DFT results

Calculations on Sc2AsPO8 (space group I-4m2, No. 119) with DFT (LDA) yield a mixing energy relative to ScPO4 and ScAsO4 in the I41/amd structure of 6.286 meV per atom.